Computed values

At the PET-OMAD-S (machine-learned potential) level, SrLuCuS₃ (Cmcm, no. 63) shows a lowest zone-center optical phonon frequency (negative if imaginary) of 48.99 cm-1.
According to PET-MAD-S 1.6 (machine-learned potential), ordered InP₀.₅As₀.₅ (R3m, no. 160) has a lowest zone-center optical phonon frequency (negative if imaginary) of 37.45 cm-1.